First-principles data

[hybrid DFT (HSE06)] Cu₂Ga₂TeS₃ in C2: density = 4.865 g/cm³, mean distance to the nearest neighbour = 2.349 Å, lattice constant a = 12.15 Å, lattice constant b = 5.519 Å, lattice constant c = 5.571 Å, β of the conventional cell = 116.4 °